{"compound": "HNMe2 adsorbed on TiN(111), with a full layer of O in the places of the next N, and H on one O in three", "system": "coverage 1.08 per nm², intact", "method": "r2SCAN+rVV10", "remark": "not checked against measurements; an idealized termination; at best metastable, as a reacted form is lower in r2SCAN+rVV10", "adsorption energy (negative if bound) [eV]": -0.97}
{"compound": "SiF4 on unpassivated CoSi2(111), Si-Co-Si trilayer-terminated", "system": "coverage 0.91 per nm², intact", "method": "r2SCAN+rVV10", "remark": "not checked against measurements; at best metastable, as a reacted form is lower in r2SCAN+rVV10", "adsorption energy (negative if bound) [eV]": -0.25}
{"compound": "Hf(NMe2)4 adsorbed on bare β-Si3N4(0001)", "system": "coverage 0.67 per nm², intact", "method": "ωB97M-V//r2SCAN+rVV10", "remark": "not checked against measurements; partly dissociated, with a bond stretched by over 18%; the surface is metastable, as it has a lower form", "adsorption energy (negative if bound) [eV]": -9.31}
{"compound": "SiI4 adsorbed on Ru(0001), with a quarter layer of O in hcp hollows (2×2)", "system": "coverage 0.99 per nm², intact", "method": "vdW-DF2", "remark": "not checked against measurements; at best metastable, as a reacted form is lower in r2SCAN+rVV10", "adsorption energy (negative if bound) [eV]": -2.00}
{"compound": "atomic F adsorbed on GaN(0001), with H on three in four of the top Ga atoms", "system": "coverage 0.95 per nm²", "method": "HSE06-D3//r2SCAN+rVV10", "remark": "not checked against measurements; the program warned about an electronic state; a self-trapped state could be lower; the gap nearly closes, so it's sensitive to the cell and method; the slab has an unscreened polarization field; at best metastable, as a reacted form is lower in r2SCAN+rVV10", "adsorption energy (negative if bound) [eV]": -2.21, "binding energy relative to ½ F2 (negative = more stable than ½ F2) [eV]": -1.43}
{"compound": "CrO2Cl2 adsorbed on α-cristobalite SiO2(101) with 4.9 single silanols per nm²", "system": "coverage 0.61 per nm², intact", "method": "RPBE-D3//r2SCAN+rVV10", "remark": "the same calculation in r2SCAN+rVV10 missed its lab check", "adsorption energy (negative if bound) [eV]": -0.41}
{"compound": "CH4 on an aminated monoclinic HfO2(001) slab with 3.8 bridging NH2 and 3.8 bridging OH per nm²", "system": "coverage 0.95 per nm², intact", "method": "ωB97M-V//r2SCAN+rVV10", "remark": "not checked against measurements; the surface is metastable, as it has a lower form", "adsorption energy (negative if bound) [eV]": -0.24}
{"compound": "SiH3(OH) bound to hydroxylated α-Al2O3(0001), areal density of bridging OH 15.3/nm²", "system": "coverage 0.73 per nm², intact", "method": "ωB97M-V//r2SCAN+rVV10", "remark": "not checked against measurements", "adsorption energy (negative if bound) [eV]": -0.79}
{"compound": "SiH3CH3 on Mo(110)", "method": "optB88-vdW//rev-vdW-DF2", "remark": "the same calculation in rev-vdW-DF2 missed its lab check; some starts fell apart, so it may be short-lived", "adsorption energy E_ads (negative = bound) [eV]": -1.88, "energy of formation from CH4(g), SiH4(g) and H2(g) [eV]": -1.64}
{"compound": "NH3 on Rh(111)", "method": "RPBE//rev-vdW-DF2", "remark": "the same calculation in rev-vdW-DF2 missed its lab check", "adsorption energy E_ads (negative = bound) [eV]": -0.59}
{"compound": "WOI adspecies on the Si termination of tetragonal WSi2(112)", "method": "RPBE//rev-vdW-DF2", "remark": "the same calculation in rev-vdW-DF2 missed its lab check", "adsorption energy E_ads (negative = bound) [eV]": -5.05, "formation energy ΔEf with respect to solid tungsten and gaseous HI, H2O and H2 [eV]": -1.66}
{"compound": "SiF3CH3 adsorbed on Si-terminated C54-TiSi2(111)", "method": "optB88-vdW//rev-vdW-DF2", "remark": "the same calculation in rev-vdW-DF2 missed its lab check", "adsorption energy E_ads (negative = bound) [eV]": -0.36, "energy of formation from CH4(g), SiH4(g), HF(g) and H2(g) [eV]": -4.38}
{"compound": "MgCp2 adsorbed on hydroxylated anatase TiO2(001), with 4.7 terminal OH per nm²", "system": "coverage 0.78 per nm², intact", "method": "r2SCAN+rVV10", "remark": "not checked against measurements; partly dissociated, with a bond stretched by over 18%; the real surface's reconstruction is left out", "adsorption energy (negative if bound) [eV]": -0.89}
{"compound": "SiMe3Cl adsorbed on a free monolayer of WSe2", "system": "coverage 0.66 per nm², intact", "method": "RPBE-D3//r2SCAN+rVV10", "remark": "not checked against measurements", "adsorption energy (negative if bound) [eV]": -0.46}
{"compound": "TiCl4 adsorbed on fluorinated bixbyite Y2O3(111), with 3.1 bridging F per nm²", "system": "coverage 0.52 per nm², intact", "method": "RPBE-D3//r2SCAN+rVV10", "remark": "not checked against measurements; partly dissociated, with a bond stretched by over 18%; a bond of the surface opens", "adsorption energy (negative if bound) [eV]": -1.90}
{"compound": "tBuOH adsorbed on bare NiSi(010), in the setting Pnma, whose b is the shortest axis", "system": "coverage 0.89 per nm², intact", "method": "r2SCAN+rVV10", "remark": "not checked against measurements; the thin slab distorts; the surface is metastable, as it has a lower form", "adsorption energy (negative if bound) [eV]": -1.33}
{"compound": "Ge(100)-(2×1) with one Cl on each dimer atom and adsorbed SiHCl3", "system": "coverage 0.78 per nm², intact", "method": "rev-vdW-DF2//r2SCAN+rVV10", "remark": "not checked against measurements", "adsorption energy (negative if bound) [eV]": -0.24}
{"compound": "adsorbed CO on Al-terminated Al3Ta(110)", "method": "r2SCAN+rVV10//rev-vdW-DF2", "remark": "the same calculation in rev-vdW-DF2 missed its lab check", "adsorption energy E_ads (negative = bound) [eV]": -0.94, "energy of formation from CH4(g), H2O(g) and H2(g) [eV]": 2.13}
{"compound": "Ta(NtBu)(NEt2)3 adsorbed on bare cubic TaN(100), distorted", "system": "coverage 0.43 per nm², intact", "method": "vdW-DF2", "remark": "the same calculation in r2SCAN+rVV10 missed its lab check; the clean slab has a lower form in this method; the thin slab distorts; the surface is metastable, as it has a lower form", "adsorption energy (negative if bound) [eV]": -1.98}
{"compound": "SiPh(OMe)3 adsorbed on Si(100)-(2×1), with one Cl on each dimer atom", "system": "coverage 0.42 per nm², intact", "method": "HSE06-D3//r2SCAN+rVV10", "remark": "not checked against measurements", "adsorption energy (negative if bound) [eV]": -0.62}
{"compound": "OH precursor or reactant on an unpassivated β-Mo2N(001) surface", "system": "coverage 0.69 per nm², intact", "method": "vdW-DF2", "remark": "the same calculation in r2SCAN+rVV10 missed its lab check; the surface is metastable, as it has a lower form", "adsorption energy (negative if bound) [eV]": -3.83}
{"compound": "MoO2I2 adsorbed on Si-terminated Mo5Si3(110)", "method": "optB88-vdW//rev-vdW-DF2", "remark": "the same calculation in rev-vdW-DF2 missed its lab check", "adsorption energy E_ads (negative = bound) [eV]": -3.36, "formation energy ΔEf with respect to solid molybdenum and gaseous HI, H2O and H2 [eV]": -4.27}
{"compound": "Al(N(CH3)2)2(acac)* on Al–Sc-terminated Al3Sc(111)", "system": "acac: acetylacetonate", "method": "optB88-vdW//rev-vdW-DF2", "remark": "the same calculation in rev-vdW-DF2 missed its lab check", "adsorption energy E_ads (negative = bound) [eV]": -2.15, "E_form (ref. Al(s), CH4(g), H2O(g), NH3(g), H2(g)) [eV]": 4.17}
{"compound": "cyclo[CH(CH2CH3)CH2CH2CH2CH2]/IrSi(011), Si-terminated (axes b < a < c)", "method": "rev-vdW-DF2", "remark": "this method missed its lab check", "adsorption energy E_ads (negative = bound) [eV]": -0.67, "formation energy with CH4(g) and H2(g) as reference states [eV]": 3.96}